Simulation summary

PBEsol+D3(BJ) predicts that Sr2PbO4 (Cmce) has a mean electron effective mass of 0.53 m_e.
HSE06 predicts that trigonal Ca3ZrTi2O9 (P-3m1) has a mean electron effective mass of 0.61 m_e.
r²SCAN predicts that NaCaAs (F-43m) (on the lattice of NaCaP) has a mean electron effective mass of 0.61 m_e.
LDA predicts that rhombohedral CdPbSSe (R3m) has a mean electron effective mass of 0.54 m_e.
PBEsol gives tetragonal CsRbPtCl4Br2 (I-4m2) a mean electron effective mass of 0.63 m_e.
r²SCAN gives orthorhombic Mg2CuGaSe4 (Aem2) a mean electron effective mass of 0.18 m_e.
PBEsol predicts that orthorhombic MgGa2SnN4 (Pmm2) has a mean electron effective mass of 0.11 m_e.
SCAN+rVV10 predicts that monoclinic PbGeBr4 (C2/m) has a mean electron effective mass of 0.38 m_e.